{"compound": "reaction Ru(cymene)* → Ru* + cymene* on Ru(0001)", "system": "cymene: p-cymene", "method": "harmonic transition-state theory on RPBE//rev-vdW-DF2", "remark": "the saddle has no imaginary mode on a rigid slab", "decadic logarithm of the forward rate coefficient in s⁻¹ at 200 °C": -6.3, "decadic logarithm of the forward rate coefficient in s⁻¹ at 300 °C": -3.1, "decadic logarithm of the forward rate coefficient in s⁻¹ at 400 °C": -0.9, "log10(k_rev/s⁻¹) at 300 °C, per site at unit coverages": 3.6}